crystal & case & functional & V/N [Å3/atom] \\
\hline
thiospinel iron diindium tetrasulfide & uniaxial strain ε = +3.6% along [001] & GGA-PBEsol & 20.9 \\